{"formula": "SrCuScSeS2", "sg": "#63", "xc": "r2SCAN", "remark": "elastically unstable", "mass per unit volume [g cm⁻³]": 4.41}
{"formula": "MnNbO4", "sg": "P2/c", "xc": "r²SCAN+U", "remark": "elastically unstable", "mass per unit volume [g cm⁻³]": 5.35, "expt.": "MnNbO4 (rutile, P42/mnm): density = 5.02 g/cm³ (293 K, pycnometry)"}